PBE predicts that Rh3Co2Al5 (C2/m) has a lattice constant a of 12.50 Å, a b-axis lattice constant of 4.168 Å, a lattice parameter c of 5.117 Å, a ρ of 7.272 g cm⁻³, a mean nearest-neighbour (NN) spacing of 2.513 Å and a conventional unit-cell parameter β of 105.9 degrees.
PBE predicts that the (11$\bar{2}$0) facet of trigonal LuLaO$_3$ (#156) (t$_{film}$ = 5.6 Å) has an electron affinity of 1.50 eV.
PBE predicts that beta′-AlNi$_2$Ti has a lattice constant a of 5.898 Å. In the lab, AlNi2Ti (Fm-3m) shows a = 5.872 Å (Cu2MnAl type).
PBE predicts that tetragonal Al$_4$Au$_4$TaBa (#99) has a lattice constant a of 4.326 Å and a lattice parameter c of 10.81 Å.
r2SCAN+rVV10 predicts that a neutral Nb vacancy (next to 1 C and 3 O) in Nb2CO2Se (P21) (24-atom cell) has a calculated maximum bandgap in the neighbourhood of the Fermi energy of 0.412 eV and a calculated occupied-unoccupied gap of 0.000 eV.
PBE predicts that HfSSe (Cm) has a hole effective mass (harmonic mean over directions) of 0.571 m_0.
PET-OMAD-S+D3(BJ) (machine-learned potential) gives monoclinic ordered MoSe$_{0.5}$S$_{1.5}$ (#8) a V/N of 16.9 Å^3/atom.
PBEsol gives a sheet of Bi4Sb2Se9 (remark: doubtful: the cell and its end members may not have kept one structure) an E$_{mix}$ (reference: Sb$_2$Se$_3$ and Bi$_2$Se$_3$ sheets of the same type) of -1.775 meV/atom.
LDA predicts that the (110) facet of orthorhombic Al$_4$CuAu (#67) (t$_{film}$ = 8.8 Å) (remark: doubtful) has a total DOS at the Fermi energy of 0.292 states/eV per atom.
r2SCAN+rVV10 gives B2 MgSc (Pm-3m) a ΔH$_f$ of -0.05 eV atom⁻¹.
r2SCAN gives a F-for-O substitution (site 6 of 6) in monoclinic YLa$_3$O$_6$ (#6) (8.33% F substitution) (remark: doubtful: the moment doesn't fit the electron count, so bands are partly filled on this k-mesh) a net spin magnetic moment per cell of 0.528 μ_B and a maximum spin magnetic moment on a single atom of 0.046 μ_B.
PBE gives the (010) surface of ZrGeSi (Fdd2) (4.6 Å film) a density of states within about 0.2 eV of the Fermi energy of 0.730 states/eV per atom.
PET-OMat-S (machine-learned potential) gives the (11$\bar{2}$0) facet of hexagonal CoTe (#194) (t$_{film}$ = 7.9 Å) a surface energy per unit area of 0.56 J m⁻².
r2SCAN gives the (100) surface of FeB-type HfSi (Pnma) (3.4 Å film) a mean nearest-neighbour (NN) spacing of 2.525 Å, a vertical distance between the film's topmost and bottommost nuclei of 1.923 Å and a shortest interatomic distance of 2.453 Å.
PBE predicts that the (11$\bar{2}$0) facet of trigonal NbLiO$_3$ (t$_{film}$ = 5.2 Å) has a mean nearest-neighbour (NN) spacing of 1.859 Å, a vertical distance between the film's topmost and bottommost nuclei of 4.858 Å and a shortest interatomic distance of 1.791 Å.
HSE06@PBE predicts that trigonal Mg$_2$GeO$_4$ (#164) has a calculated maximum bandgap in the neighbourhood of the Fermi energy of 5.140 eV and a calculated occupied-unoccupied gap of 5.140 eV. Experiment gives Mg2GeO4 (spinel, Fd-3m) an optical gap of 5.1 eV (film, spectroscopic ellipsometry).